According to PBE, Mg8S6TeSe (space group Pm) has an electron effective mass m* of 0.24 m₀.